Crystal & Space group & Method & Remark & Formation energy [eV/atom] \\
\hline
hexagonal Fe3SnTe2 & P63/mmc, no. 194 & HSE06 & doubtful: it includes the strain energy of another functional's geometry & 0.04 \\
Co2ZrSi2 & I4/mmm & MS1 & - & -0.75 \\
orthorhombic Pt3Rh4 & Imm2, no. 44 & PET-OMat-S (machine-learned potential) & - & -0.02 \\
orthorhombic Ag2AsCs4Sb & Amm2, no. 38 & HSE06 & - & -0.44 \\
tetragonal Ni2Pt5RuTi2 & P4/mmm, no. 123 & PBEsol & - & -0.42 \\
tetragonal CoGaSc2 & P4/mmm, no. 123 & MS-B86bl & - & -0.55 \\
hexagonal As4Co6Mg & P-6m2, no. 187 & PET-OMat-S (machine-learned potential) & - & -0.29 \\
tetragonal CoScZnZr & P4mm, no. 99 & MACE-MPA-0 (machine-learned potential) & - & -0.31 \\